| crystal | space group | theory | enthalpy of formation [eV per atom] |
|---|---|---|---|
| ZnPtO3 | Cmmm | GGA-PBEsol | -0.89 |